First-principles data

ion-pair production in the gas phase (e + NiCl2 → NiCl⁺ + Cl⁻ + e) by B2GP-PLYP-D3(BJ)//ωB97X-D3(BJ) (remark: not checked against measurements) -> thermochemical reaction threshold ΔE(0 K) 9.47 eV
amorphous SiO2 with 4.1 OH per 100 Å² of surface, reaction O-H* + Si2Cl6 → O-Si(SiCl3)Cl2* + HCl at a full inhibitor layer of (dimethylamino)trimethylsilane (bound by SiMe3(NMe2) + H* → SiC3H9* + C2H7N; 2.8 per nm²), less one molecule per cell,, 1.45 nm² slab cell, gas phase at 10 Pa by transition-state theory on optB88-vdW//r²SCAN+rVV10 (remark: not checked against measurements; one patch of a glass that a learned potential made; the slab has a lower form; with estimated vibrations) -> Arrhenius activation energy of the reaction from the adsorbed state at 400 °C 1.18 eV, log10 of the forward rate constant from the adsorbed state (s⁻¹) at 400 °C 2.9, log10 k_r (reverse reaction, k_r in s⁻¹) at 400 °C 4.7, common logarithm of k_des in s⁻¹ for the volatile product at 400 °C 13.0, log10 of the reactive uptake coefficient at 400 °C -9.0
bare Cu(110), etch step XeF2(g) → F (on 2 Cu) + XeF (on 2 Cu) (XeF2 breaking its Xe-F bond), 1.08 nm² cell by r²SCAN+rVV10 (remark: not checked against measurements) -> reaction energy with the separated reactants as the zero of energy -2.89 eV
B in place of one Al atom in the top plane of the Al-terminated RuAl(100) surface by BEEF-vdW on rescaled rev-vdW-DF2 geometries (remark: the same calculation in rev-vdW-DF2 missed its lab check on pure metals; run without spin, though it may be magnetic) -> substitutional impurity formation energy (μ_B set by gaseous BH3 minus 3/2 H2, μ_Al by bulk solid Al) -0.36 eV, solute segregation energy (zero at the corresponding site 5.8 Å deep, negative where this site is more stable) -1.65 eV
amorphous Al2O3 with 7.2 OH per nm², surface O atom (bonded to 3 Al; accepting an H bond from O; 2.9 Å below the adsorbate-free surface's top heavy atom) beside reacted PCl3 (split into Cl2P (on O) and HCl (with H from the slab, with no bond to the surface)), coverage 0.90 per nm² by PBEsol ΔSCF on r²SCAN+rVV10 geometries (remark: its lab check passed, but had no case like this; one small patch, and a learned potential made the glass; the surface is metastable, as it has a lower form; other products may be lower) -> O 1s XPS binding energy referred to the vacuum level of the surface before adsorption and calibrated to a single measured peak 536.01 eV, binding energy offset of the oxygen 1s photoemission peak from the substrate's own peak -0.04 eV
the gas-phase ion-pair formation e⁻ + ReBr2 → ReBr⁺ + Br⁻ + e⁻ by B2GP-PLYP-D3(BJ)//ωB97X-D3(BJ) (remark: not checked against measurements) -> thermochemical reaction threshold ΔE(0 K) 8.47 eV
CH3CHO* + O* → CH2CHO* + OH* step on the (110) surface of Mo by rev-vdW-DF2 (remark: not checked against measurements) -> energy change of the surface reaction, each species adsorbed on its own 0.60 eV
gas-phase dissociation SbH2Et → SbH2 + C2H5 by CCSD(T)//ωB97X-D3(BJ) (remark: not checked against measurements) -> bond dissociation energy at 0 K 2.25 eV
ZrHfO4 (P-1, no. 2), Cr at the Hf position, atomically ordered alloy by r²SCAN -> Bader charge of the Cr atom in charge state +2 2.28 e, Bader charge of the Cr atom in charge state +1 2.18 e, Bader charge of the Cr atom in charge state 0 2.07 e, Bader charge of the Cr atom in charge state -1 1.88 e, Bader charge of the Cr atom in charge state -2 1.48 e
reaction Ru(dmpd)2* → Ru(CH3C(CH2)CHC(CH2)CH2)(dmpd)* + H* on Ru(10-15), dmpd: 2,4-dimethylpentadienyl by harmonic transition-state theory on rev-vdW-DF2 (remark: this method missed its lab check on barriers) -> log10 of the rate constant of the forward reaction in s⁻¹ at 200 °C 6.4, log10 of the rate constant of the forward reaction in s⁻¹ at 300 °C 7.5, log10 of the rate constant of the forward reaction in s⁻¹ at 400 °C 8.3, log₁₀(k_−1/s⁻¹), reverse step, per site with θ = 1 for each reacting adsorbate, T = 300 °C -6.3, reactive sticking coefficient at 300 °C (log10) 0.0
glassy InGaZnO4, In atom (neighbours O at 2.06, 2.06, 2.11 and 2.14 Å; nearest metal Ga at 3.02 Å; 2.18 Å from the defect) at an O vacancy (charge +1; the missing O was bonded to 3 In; nearest metals In at 1.9 Å, In at 2.0 Å, In at 2.2 Å, Zn at 3.1 Å and In at 3.2 Å) by r²SCAN (remark: a learned potential made the glass; it may ionize in a larger cell; this form is never the stable one in HSE06) -> spin-up minus spin-down s-electron count in the atomic PAW sphere 0.008 electrons, p-projected spin density integrated over the atomic PAW sphere 0.004 electrons, d-orbital spin population in the atom's PAW sphere 0.003 electrons
the reaction CO2* → CO* + O* on Al/Ni-terminated NiAl(110) precovered with 8.5 CO per nm², 0.94 nm² cell by RPBE//rev-vdW-DF2 (remark: the surface itself rearranges) -> activation barrier for the back reaction starting from separately adsorbed products 1.30 eV, E_TS relative to the gas-phase reactant 1.92 eV
half-Heusler MgPdSb (F-43m) by PBEsol + Boltzmann transport with electron-phonon scattering (remark: the same calculation in r2SCAN missed its lab check) -> electron-phonon resistivity ρ_e-ph at T = 295 K 9.83 uOhm cm, electron mean free path λ at 295 K, from the ρλ product and the phonon-limited resistivity 11.5 nm
Si, N-Al pair (N_Si–Al_Si), most stable configuration of each charge state by r²SCAN -> charge-state transition level (0/1−) referenced to the VBM 0.72 eV, pressure coefficient of ε(0/-1) − E_V 49 meV/GPa, pressure coefficient of E_C − ε(0/-1) -66 meV/GPa
the reaction CH3CHCH2* → CH3CHCH* + H* on Al-terminated Al3Ti(110) by rev-vdW-DF2 (remark: not checked against measurements) -> energy change of the surface reaction, each species adsorbed on its own 0.07 eV
one Ag atom on free-standing monolayer 1T-PtS2 with two S vacancies, one in each face and as close as they can be by HSE06+rVV10 on r²SCAN+rVV10 geometries (remark: not checked against measurements; the empty opening is metastable) -> ΔE‡ for passage through the sheet, relative to the landing site 2.00 eV
reaction Rh(acac)(cod)* → Rh(cyclo[CH2CH2CHCHCH2CHCHCH])(acac)* + H* on Rh(111) precovered with 10.2 H per nm², 1.57 nm² cell, acac: acetylacetonate, cod: 1,5-cyclooctadiene by RPBE//rev-vdW-DF2 (remark: any barrier to entering the layer is left out) -> E_TS relative to the gas-phase reactant 2.15 eV
Ti2AlN (P63/mmc), interstitial H, another low site, H next to 3 Ti and 3 Al and 1 N, 2.03 Å from the nearest ideal Ti site by r²SCAN (remark: rough, from a coarse k-mesh) -> relaxation volume -0.1 Å3
non-crystalline In–Ga–Zn oxide with [In]:[Ga]:[Zn] = 5:1:3, O atom (bonded to 3 In and 1 Zn; 3.26 Å from the defect) at an O vacancy holding two H (charge +2; as one H on metal and a hydroxyl; the missing O was bonded to 3 In and 1 Zn; nearest metals In at 2.1 Å, In at 2.1 Å, In at 2.6 Å, Zn at 2.7 Å and In at 3.6 Å) by LAK on r²SCAN geometries (remark: such values missed their lab check; a learned potential made the glass; includes a lasting rearrangement of the glass) -> ¹⁷O QCC (C_Q) -2.15 MHz
cubic TiSrO3, Mg at the Sr position by DD-RSH-CAM -> nearest-neighbour Mg–O distance, charge state +2 2.09 Å, distance of the Mg atom from the lattice site, charge +2 0.59 Å, nearest-neighbour Mg–O distance, charge state 0 2.03 Å, distance of the Mg atom from the lattice site, charge 0 0.89 Å
ZnSe (F-43m), coherent twin boundary on (111), a rotation twin, under 3% compressive strain along the plane's normal, counting the work against that constant stress by LDA on r²SCAN geometries -> potential energy offset for electrons across the fault, cation-face side minus anion-face side 0.002 eV
amorphous Ga-Zn mixed oxide with a molar Ga-to-Zn ratio of 1:2, O atom (bonded to 4 Zn; 3.02 Å from the defect) at an O vacancy holding one H (charge -1; as H on metal; the missing O was bonded to 4 Zn; nearest metals Zn at 1.6 Å, Zn at 1.8 Å, Zn at 1.9 Å, Zn at 2.1 Å and Zn at 2.9 Å) by LAK on r²SCAN geometries (remark: such values missed their lab check; a learned potential made the glass; it may ionize in a larger cell; metals trap two of the electrons, and in HSE06 such forms are almost never as stable as charge +1; the sign means little, as η is near 1) -> ¹⁷O QCC (C_Q) -2.40 MHz
electron-impact fragmentation of SiCl2(NH2)2 gas into the positive ion SiCl2(NH2)⁺ and the negative ion NH2⁻ by PBE0-D3(BJ)//ωB97X-D3(BJ) (remark: not checked against measurements) -> thermochemical reaction threshold ΔE(0 K) 11.10 eV
methanol on clean Al(111), associative (non-dissociative) adsorption at 0.91 nm⁻² by r²SCAN+rVV10 (remark: this method missed its lab check) -> E_ads (negative for stable adsorption) -0.57 eV